Calculated properties

crystal	space group	theory	result
cubic NiZnP	F-43m, #216	r2SCAN meta-GGA	imaginary part of the interband dielectric function at 3 eV 15; imaginary part of the interband dielectric function at 5 eV 11
orthorhombic CuGa2O(SeO3)3	Pmna, #53	r²SCAN+U	magnetization M 0.00 μ_B/atom
monoclinic Yb2ScSbO6	P21/c, #14	r2SCAN meta-GGA	average net Bader charge per Yb atom 1.72 e; average net Bader charge per Sc atom 2.04 e; average net Bader charge per Sb atom 2.87 e; average net Bader charge per O atom -1.39 e
TiTaMnCo	P4mm	r2SCAN meta-GGA	EFG V_zz (Ti) 0.05 ×10²¹ V/m²; Ti-site field-gradient asymmetry parameter 0.00; Ti NQCC (absolute value) 0.300 MHz; highest-frequency Ti NQR line 0.064 MHz; EFG V_zz (Ta) 6.39 ×10²¹ V/m²; Ta-site field-gradient asymmetry parameter 0.00
double perovskite Cs2NaBiF6	-	r2SCAN meta-GGA	conduction-band effective mass 3.20 mₑ
tetragonal Sr2PdAg3In4	P-4m2, #115	r2SCAN meta-GGA	density of states at the Fermi level 0.51 per eV per atom
hexagonal YAu3	P63/mmc, #194	r2SCAN meta-GGA	free-carrier plasma energy without interband screening 5.48 eV; minimum unscreened plasma energy over polarizations 5.18 eV; energy of the lowest plasmon mode 11.75 eV; −ε′/ε″ (633 nm) 1.3; solar absorptivity of the opaque material 31 %; luminous transmittance T_lum for a 10 nm thin film 42 %
monoclinic Ba2NpO5	C2/c, #15	r²SCAN shifted to the HSE06 gap	energy at which direct absorption first reaches 1 per micrometre 5.11 eV; theoretical optical absorption onset relative to E_g 1.05 eV; energy at which direct absorption first reaches 10 per micrometre 5.32 eV; 589 nm absorption coefficient due to k-conserving transitions 0.00 per μm; limiting efficiency of a 0.5-micrometre-thick solar cell based on the direct absorption spectrum 0.0 %
orthorhombic CaCe2PdPt2Pb3	Amm2, #38	r2SCAN meta-GGA	V/N 24.0 Å3/atom
rhombohedral MnPS3	R-3, #148	r²SCAN+rVV10	electron effective mass in the ab plane 0.84 mₑ
TlCoUS3	Cmcm	r2SCAN meta-GGA	enthalpy of formation -1.15 eV per atom
tetragonal HfTiCo2Ir2Zn2	P-4m2, #115	r2SCAN meta-GGA	enthalpy of formation -0.54 eV per atom
tetragonal Cs2ScBr5	I4mm, #107	r²SCAN+rVV10	electron DOS mass m_de 7.3 mₑ; effective DOS N_c (T = 300 K) 4.9e+20 cm⁻³; energy offset of the second conduction band from the first 0.06 eV; effective mass of a hole (m*_h) 2.5 mₑ; m_dh* 3.5 mₑ; N_V (300 K) 1.6e+20 cm⁻³
monoclinic MgV3I8	C2/m, #12	r²SCAN+U+rVV10	conduction-band effective mass 3.70 mₑ
rhombohedral LaAl(BO3)2	R-3, #148	r2SCAN meta-GGA	electron DOS mass m_de 7.6 mₑ; effective DOS N_c (T = 300 K) 5.3e+20 cm⁻³; energy offset of the second conduction band from the first 0.18 eV; effective mass of a hole (m*_h) 3.9 mₑ; m_dh* 14 mₑ; N_V (300 K) 1.2e+21 cm⁻³
monoclinic KLiWS4	P21/m, #11	HSE06 hybrid DFT	theoretical min. direct gap 2.51 eV; theoretical energy gap including spin-orbit interaction 2.42 eV; theoretical minimum direct band gap with spin-orbit coupling 2.51 eV